ordered Si0.5Sn0.5 (Pmma, No. 51), -3% uniaxial strain along [010], other dimensions held
functional: GFN1-xTB (tight binding)
energy relative to the unstrained cell: 8.545 meV/atom
uniaxial stress, positive in tension: -3.380 GPa

CoPt2NiAl4 (I4mm, No. 107), +1% biaxial strain in the (001) plane
functional: PET-OMat-S (machine-learned potential)
energy relative to the unstrained cell: 0.420 meV/atom
mean in-plane stress, positive in tension: 0.521 GPa

high quartz (silicon dioxide), +1% biaxial strain in the (11-20) plane
functional: non-SCC DFTB (tight binding)
energy relative to the unstrained cell: 1.763 meV/atom
mean in-plane stress, positive in tension: 2.173 GPa

ZnCu2 (I4/mmm, No. 139), +2% biaxial strain in the (001) plane
functional: DFT-r2SCAN
remark: doubtful
energy relative to the unstrained cell: 0.940 meV/atom

WMoO6 (P4mm), -1.2% biaxial strain in the (001) plane
functional: PET-OMat-S (machine-learned potential)
energy relative to the unstrained cell: 5.386 meV/atom
mean in-plane stress, positive in tension: -5.008 GPa

ordered Sn0.5Ge0.5O (P4/nmm, No. 129), +1.5% biaxial strain in the (001) plane
functional: rev-vdW-DF2
energy relative to the unstrained cell: 3.700 meV/atom
mean in-plane stress, positive in tension: 2.653 GPa

WMoS2Te2 (P-6m2, No. 187), +0.75% shear strain between [11-20] and [0001]
functional: DFT (LDA)
energy relative to the unstrained cell: 0.097 meV/atom
shear stress: 0.199 GPa

Hf2ZrTaO8 (Pmm2), +0.5% biaxial strain in the (001) plane
functional: MACE-MPA-0 (machine-learned potential)
energy relative to the unstrained cell: 0.990 meV/atom
mean in-plane stress, positive in tension: 2.809 GPa

BaPdNiAs2 (I-4m2, No. 119), +0.5% biaxial strain in the (110) plane
functional: MACE-MPA-0 (machine-learned potential)
energy relative to the unstrained cell: 0.233 meV/atom
mean in-plane stress, positive in tension: 0.347 GPa

ordered Mg0.5Zn0.5O (P3m1, No. 156), -2% biaxial strain in the (10-10) plane
functional: DFT-PBE
energy relative to the unstrained cell: 5.610 meV/atom
mean in-plane stress, positive in tension: -3.464 GPa

HfSnS4, sheet, +4.5% uniaxial strain along a shortest lattice vector, other dimensions held
functional: DFT-PBEsol
energy relative to the unstrained cell: 16.92 meV/atom
uniaxial stress, positive in tension: 3.092 N/m

CsCl-type MgSc, +1% uniaxial strain along [110]
functional: PET-MAD-S 1.6 (machine-learned potential)
energy relative to the unstrained cell: 0.589 meV/atom
uniaxial stress, positive in tension: 0.808 GPa

Ba2SrTi3O9 (Pmm2, No. 25), +2% uniaxial strain along [010], other dimensions held
functional: DFT-PBE
remark: doubtful
energy relative to the unstrained cell: 4.049 meV/atom

fcc elemental silver, +3.6% uniaxial strain along [110]
functional: DFT-PBE
remark: doubtful
energy relative to the unstrained cell: 4.736 meV/atom

HfNbO4 (P-4m2), -1.5% uniaxial strain along [100]
functional: MACE-MPA-0 (machine-learned potential)
energy relative to the unstrained cell: 1.448 meV/atom
uniaxial stress, positive in tension: -2.799 GPa

4H-carborundum, +1.5% biaxial strain in the (0001) plane
functional: Tersoff (force field)
energy relative to the unstrained cell: 8.347 meV/atom
mean in-plane stress, positive in tension: 8.588 GPa

SnGe2SiO8 (C2/m, No. 12), -1% uniaxial strain along [001]
functional: rigid-ion Morse (force field)
energy relative to the unstrained cell: 0.940 meV/atom
uniaxial stress, positive in tension: -3.115 GPa

tetragonal strontium dicarbide (I4/mmm, No. 139), -3% uniaxial strain along [110]
functional: DFT-PBE
energy relative to the unstrained cell: 6.174 meV/atom
uniaxial stress, positive in tension: -3.080 GPa

MnFePtNi (Pmmm), +1.5% uniaxial strain along [100]
functional: PET-OMat-S (machine-learned potential)
energy relative to the unstrained cell: 0.917 meV/atom
uniaxial stress, positive in tension: 1.478 GPa

SrPSe3 (P21/c, No. 14), -0.75% biaxial strain in the (001) plane
functional: DFT-PBE
energy relative to the unstrained cell: 0.516 meV/atom
mean in-plane stress, positive in tension: -0.272 GPa

K4ZnP2 (R-3m), -0.5% biaxial strain in the (0001) plane
functional: DFT-PBE
energy relative to the unstrained cell: 0.453 meV/atom
mean in-plane stress, positive in tension: -0.200 GPa

CoB (cobalt monoboride) (Pnma, No. 62), -2.4% uniaxial strain along [100]
functional: DFT-PBEsol
energy relative to the unstrained cell: 4.529 meV/atom
uniaxial stress, positive in tension: -7.916 GPa

zinc-blende BP (F-43m), -4.5% biaxial strain in the (111) plane, other dimensions held
functional: DFT-PBE
energy relative to the unstrained cell: 73.67 meV/atom
mean in-plane stress, positive in tension: -24.62 GPa

Na3SbS4 (sodium tetrathioantimonate) (I-43m, No. 217), +1% uniaxial strain along [111]
functional: DFT-PBEsol
energy relative to the unstrained cell: 0.028 meV/atom
uniaxial stress, positive in tension: 0.060 GPa

AlN (aluminium nitride) (Fm-3m, No. 225), +1% biaxial strain in the (111) plane
functional: MACE-MPA-0 (machine-learned potential)
energy relative to the unstrained cell: 3.403 meV/atom
mean in-plane stress, positive in tension: 6.401 GPa

HfVO4 (Cmmm, No. 65), +2.25% uniaxial strain along [001], other dimensions held
functional: PET-OMat-S (machine-learned potential)
energy relative to the unstrained cell: 7.177 meV/atom
uniaxial stress, positive in tension: 8.829 GPa

GaAlAsSb (R3m, No. 160), -2% biaxial strain in the (0001) plane
functional: DFT-PBE
energy relative to the unstrained cell: 9.127 meV/atom
mean in-plane stress, positive in tension: -2.745 GPa

w-BN (P63mc), -1.2% biaxial strain in the (0001) plane
functional: revPBE+D3
energy relative to the unstrained cell: 6.018 meV/atom
mean in-plane stress, positive in tension: -13.89 GPa

Sr2CuO3 (Immm), +0.5% biaxial strain in the (001) plane
functional: PET-OMat-S (machine-learned potential)
energy relative to the unstrained cell: 0.378 meV/atom
mean in-plane stress, positive in tension: 0.801 GPa

GaAlSe3 (C2/m, No. 12), +2% biaxial strain in the (001) plane
functional: DFT-PBE
energy relative to the unstrained cell: 6.606 meV/atom
mean in-plane stress, positive in tension: 2.404 GPa

Pt3Hg (Pm-3m, No. 221), +1.6% biaxial strain in the (111) plane
functional: PET-OMAD-S (machine-learned potential)
energy relative to the unstrained cell: 5.753 meV/atom
mean in-plane stress, positive in tension: 3.443 GPa

K2SnCl6 (Fm-3m), +1.2% uniaxial strain along [110]
functional: DFT (LDA)
energy relative to the unstrained cell: 0.144 meV/atom
uniaxial stress, positive in tension: 0.323 GPa